Calculated properties

compound, case, theory, remark, result
Pt on Si's site near the interface of pseudomorphic Si0.75Ge0.25 on Si(001), "2.1 Å into the Si0.75Ge0.25 from interface 1, at a site bonded to 4 Si", hybrid DFT (HSE06), one site in one model; one charge is only metastable, vertical charge transition level above the Si₀.₇₅Ge₀.₂₅ VBM (charge +2 → +1) -0.10 eV; Franck-Condon relaxation energy in charge state +1 after the vertical transition from +2 0.09 eV; configuration coordinate displacement ΔQ for the +2/+1 transition 1.6 amu^½ Å
a Si vacancy near the interface of SiO2 on relaxed Si0.75Ge0.25(001), "1.2 Å into the Si0.75Ge0.25 from interface 1, at a site bonded to 1 Ge + 1 O + 2 Si", hybrid DFT (HSE06), one site in one model; includes a wider rearrangement of the stack; the carrier is trapped on other atoms nearby; its rebonding leaves an atom further out short of a bond; this method missed its lab check, vertical charge transition level above the Si₀.₇₅Ge₀.₂₅ VBM (charge +1 → 0) 0.43 eV; Franck-Condon relaxation energy in charge state 0 after the vertical transition from +1 0.42 eV; configuration coordinate displacement ΔQ for the +1/0 transition 4.3 amu^½ Å